Simulation summary

At the DFT-HSE06 level, Sc₂CoIn (space group P4/mmm) ((100) plane strained biaxially by -1.5%) shows a minimum optical phonon frequency ω_min at the Γ point (imaginary modes negative) of 126.5 cm^-1.

According to DFT-PBEsol, MgAg₂SiTe₄ (space group I-42m) ((100) plane strained biaxially by -3%) has a minimum optical phonon frequency ω_min at the Γ point (imaginary modes negative) of 15.89 cm^-1.

According to DFT-PBEsol, AgGa3As2Se2 (space group P-4m2) (+2.4% biaxial strain in the (110) plane, other dimensions held) has a minimum optical phonon frequency ω_min at the Γ point (imaginary modes negative) of 37.12 cm^-1.

According to DFT-HSE06, HfNiP (space group P-6m2) ((0001) plane strained biaxially by -2.4%) has a minimum optical phonon frequency ω_min at the Γ point (imaginary modes negative) of 137.2 cm^-1.

At the PET-MAD-S 1.6 (machine-learned potential) level, TiMo2Ru (space group Immm) shows a minimum optical phonon frequency ω_min at the Γ point (imaginary modes negative) of 120.9 cm^-1.

According to DFT-HSE06, MgLi₅ (space group P-62m) (cell parameters taken from MgSn₅) has a minimum optical phonon frequency ω_min at the Γ point (imaginary modes negative) of 103.4 cm^-1.

According to rVV10, HfVSe₂Te₂ (space group P-6m2) has a minimum optical phonon frequency ω_min at the Γ point (imaginary modes negative) of 16.72 cm^-1.

At the rVV10 level, Sb4S3SeTe2 (space group R3m) (+3.6% shear strain between [11-20] and [1-100]) shows a minimum optical phonon frequency ω_min at the Γ point (imaginary modes negative) of 14.39 cm^-1.

According to GAM, SrCa₂NSb (space group P4/mmm) has a minimum optical phonon frequency ω_min at the Γ point (imaginary modes negative) of 81.67 cm^-1.

According to DFT-r2SCAN, Cu₂Ag₅ (space group C2/m) has a minimum optical phonon frequency ω_min at the Γ point (imaginary modes negative) of 69.23 cm^-1.

At the DFT-r2SCAN level, Rb₂CaMgAs₂ (space group P-4m2) shows a minimum optical phonon frequency ω_min at the Γ point (imaginary modes negative) of 62.40 cm^-1, an average electronic part of the relative permittivity of 5.656 and a static refractive index n(0) averaged over directions of 2.378.

According to PBEsol+D3(BJ), Ba₂HfSe₄ (space group I4/mmm) (+1.5% equibiaxial strain in (001), other strain components zero) has a minimum optical phonon frequency ω_min at the Γ point (imaginary modes negative) of -33.55 cm^-1.

At the DFT-PBEsol level, Ni₂CuAl (space group I4/mmm) (+1% equibiaxial strain in (001), other strain components zero) shows a minimum optical phonon frequency ω_min at the Γ point (imaginary modes negative) of 189.4 cm^-1.

According to DFT-PBEsol, Ag₂ZnSiS₄ (space group I-4) has a minimum optical phonon frequency ω_min at the Γ point (imaginary modes negative) of 32.30 cm^-1, an average electronic part of the relative permittivity of 6.936 and a static refractive index n(0) averaged over directions of 2.634.

According to DFT-r2SCAN, ScZrRuRh (space group F-43m) has a minimum optical phonon frequency ω_min at the Γ point (imaginary modes negative) of 169.5 cm^-1.

At the PET-OMat-S+D3(BJ) (machine-learned potential) level, Cu2CdGeTe4 (space group I-42m) shows a minimum optical phonon frequency ω_min at the Γ point (imaginary modes negative) of 31.13 cm^-1, an orientation-averaged phonon thermal conductivity at room temperature of 3.129 W/(m K), a phonon thermal conductivity perpendicular to the c-axis at room temperature of 3.453 W/(m K), a κ_L,c(300 K) of 2.482 W/(m K) and an average lattice thermal conductivity of the isotopically pure crystal at room temperature of 3.166 W/(m K).